Calculated properties

## amorphous Si3N4 with 4.3×10¹⁴ cm⁻² NH2 and 4.3×10¹⁴ cm⁻² NH, Mo(C6H6)2 adsorbed on a full inhibitor layer of acetic acid (bound by AcOH + NH2* → C2H3O2* + NH3; 4.3 per nm²), less one molecule per cell,, 1.16 nm² surface unit cell, gas-phase pressure of 10 Pa
transition-state theory on r²SCAN+rVV10 results
remark: not checked against measurements; a structure isn't fully relaxed; one patch of a glass that a learned potential made; the slab has a lower form; with estimated vibrations
log10 θ_mol,eq (fractional, non-reactive) at 250 °C: -5.4

## bare Ru(0001), tetrakis(dimethylamido)hafnium adsorbed on a full inhibitor layer of acetic acid (bound by AcOH → C2H3O2* + ½ H2; 7.6 per nm²), less one molecule per cell,, 1.57 nm² cell, gas at 10 Pa
transition-state theory on optB88-vdW//r²SCAN+rVV10 results
remark: not checked against measurements; with estimated vibrations
log10 θ_mol,eq (fractional, non-reactive) at 250 °C: -8.5